r2SCAN meta-GGA predicts that KAm(NH2)4 (space group C2/c) has an energy above the convex hull of 8 meV/atom, a cohesive energy (E_coh) of 3.42 eV atom⁻¹, a ρ_calc of 3.54 g cm⁻³ and a formation enthalpy with spin-orbit coupling of -0.507 eV atom⁻¹.

HSE06 hybrid DFT gives Ba2CeCu2S5 (space group C2/m) a computed electronic band gap of 1.32 eV.